Computed values

compound  symmetry  case  functional  result
orthorhombic NiPtCoMn  Pmmm  biaxial ε∥ = +1.5%, (001) plane  optB86b-vdW  density of states within about 0.2 eV of the Fermi level 1.222 states/eV per atom; mean Fermi velocity 2.526 10⁵ m/s; spin polarisation near the Fermi level 23.00 %; largest spin moment on one atom 2.954 μB; energy relative to the unstrained cell 5.100 meV/atom; mean in-plane stress, positive in tension 4.359 GPa
ScHf4Ti  Amm2  +2.4% biaxial strain in the (100) plane, other dimensions held  PBEsol  density of states within about 0.2 eV of the Fermi level 0.775 states/eV per atom; energy relative to the unstrained cell 17.10 meV/atom; mean in-plane stress, positive in tension 5.181 GPa
PdTe2  P-3m1  -1% uniaxial strain along [11-20]  MS1  density of states within about 0.2 eV of the Fermi level 0.463 states/eV per atom; mean Fermi velocity 6.773 10⁵ m/s; energy relative to the unstrained cell 0.709 meV/atom; uniaxial stress, positive in tension -0.887 GPa
Mo3Rh2Pt  P3m1  -  PBEsol  density of states within about 0.2 eV of the Fermi level 1.043 states/eV per atom; Drude plasma energy (mean over directions) 5.951 eV; Drude plasma energy (in the basal plane) 6.840 eV; Drude plasma energy (along c) 3.557 eV; resistivity times mean free path, ρλ (mean over directions) 6.280 10⁻¹⁶ Ω m²; resistivity times mean free path, ρλ (in the basal plane) 4.859 10⁻¹⁶ Ω m²
orthorhombic ScLa₂Ge₂  Immm  -  r2SCAN+SOC  density of states within about 0.2 eV of the Fermi level 0.863 states/eV per atom
trigonal Mo₃SSe₃Te₂  P3m1  -  r2SCAN+rVV10  density of states within about 0.2 eV of the Fermi level 0.307 states/eV per atom
hexagonal Zr₄SiC₂P  P-6m2  -  PBEsol  density of states within about 0.2 eV of the Fermi level 0.356 states/eV per atom; shear modulus (Hill average) 110.3 GPa; Young's modulus (Hill average) 272.3 GPa; elastic constant C11 288.0 GPa; elastic constant C12 91.99 GPa; elastic constant C13 118.6 GPa
rhombohedral MnTi₃Ta₂  R-3m  -  HSEsol  density of states within about 0.2 eV of the Fermi level 0.610 states/eV per atom
cubic ordered InAs₀.₂₅P₀.₇₅  Pm-3m  -  OFR2  density of states within about 0.2 eV of the Fermi level 0.590 states/eV per atom
tetragonal IrNb  P4/mmm  (110) biaxial strain, ε∥ = +1.6%, ε⊥ = 0  r2SCAN+SOC  density of states within about 0.2 eV of the Fermi level 0.831 states/eV per atom; mean Fermi velocity 5.889 10⁵ m/s
hexagonal InZnTi₄N₂  P-6m2  -  PBEsol  density of states within about 0.2 eV of the Fermi level 0.464 states/eV per atom; shear modulus (Hill average) 100.2 GPa; Young's modulus (Hill average) 245.6 GPa; elastic constant C11 281.6 GPa; elastic constant C12 64.53 GPa; elastic constant C13 97.57 GPa
cubic Cu₇Ti  Fm-3m  at the lattice parameters of TiIr₇  optB86b-vdW  density of states within about 0.2 eV of the Fermi level 0.828 states/eV per atom; spin polarisation near the Fermi level 55.46 %
La4Mg3Ga  R-3m  -  vdW-DF2  density of states within about 0.2 eV of the Fermi level 1.114 states/eV per atom
cubic Ti  Pm-3n  -  PBEsol+SOC  density of states within about 0.2 eV of the Fermi level 2.354 states/eV per atom; largest spin moment on one atom 0.440 μB; largest orbital moment on one atom, in size 0.007 μB
rhombohedral Sn₃Pb₅  R3m  -  r²SCAN  density of states within about 0.2 eV of the Fermi level 0.183 states/eV per atom
cubic TaHfK₂O₆  Fm-3m  -  LDA  density of states within about 0.2 eV of the Fermi level 0.493 states/eV per atom
tetragonal Rh₃Zr₂Mg  P4/mmm  -  rSCAN  density of states within about 0.2 eV of the Fermi level 0.550 states/eV per atom
trigonal Ga₂InN₂As  P3m1  -  LDA  density of states within about 0.2 eV of the Fermi level 0.101 states/eV per atom
tetragonal RuYLa₂Ca  P4/mmm  -  r²SCAN  density of states within about 0.2 eV of the Fermi level 0.977 states/eV per atom; Drude plasma energy (mean over directions) 3.117 eV; Drude plasma energy (in the basal plane) 3.165 eV; Drude plasma energy (along c) 3.018 eV; resistivity times mean free path, ρλ (mean over directions) 19.65 10⁻¹⁶ Ω m²; resistivity times mean free path, ρλ (in the basal plane) 19.88 10⁻¹⁶ Ω m²
Sr4ZnTl  P4/mmm  -  SG4  density of states within about 0.2 eV of the Fermi level 0.786 states/eV per atom
hexagonal PbFe₃Ge₂  P-6m2  -  AM05  density of states within about 0.2 eV of the Fermi level 0.849 states/eV per atom; spin polarisation near the Fermi level -16.43 %; largest spin moment on one atom 2.182 μB
orthorhombic MoNb₃Si₂Ge₂  Pmm2  -  WC  density of states within about 0.2 eV of the Fermi level 0.501 states/eV per atom
cubic ordered Hf₀.₂₅Zr₀.₇₅Zn  Im-3m  -  HSE06  density of states within about 0.2 eV of the Fermi level 0.202 states/eV per atom; shear modulus (Hill average) 56.00 GPa; Young's modulus (Hill average) 144.2 GPa; Poisson's ratio (Hill average) 0.287; longitudinal speed of sound in a polycrystal 4.824 km/s; transverse speed of sound in a polycrystal 2.635 km/s
trigonal GaIn₂As₂Sb  P3m1  -  optB86b-vdW  density of states within about 0.2 eV of the Fermi level 0.071 states/eV per atom